DFT results

crystal & space group & system & method & result \\
\hline
InSbS$_3$ & C2/m & biaxially strained by +1% in the (100) plane, cell otherwise fixed & DFT (LDA) & energy relative to the unstrained cell 1.851 meV/atom; mean in-plane stress, positive in tension 1.236 GPa \\
diamond-structure Pb & - & - & SG4 & density of states within about 0.4 eV of the Fermi level 0.296 states/eV per atom \\